| compound | method | remark | bond strength as the dissociation enthalpy at T = 298 K [kJ mol⁻¹] |
|---|---|---|---|
| the gas-phase reaction Sc(tBu)3 → Sc(tBu)2 + tBu | CCSD(T)//PBE0-D3(BJ) | not checked against measurements | 269.8 |
| the gas-phase reaction SiF3(StBu) → SiF3 + StBu | ωB97M(2)//PBE0-D3(BJ) | not checked against measurements | 395.7 |